With r2SCAN, we obtain for Ir3 Lu2 Re1 [P63/mmc] a bulk modulus B of 228 GPa.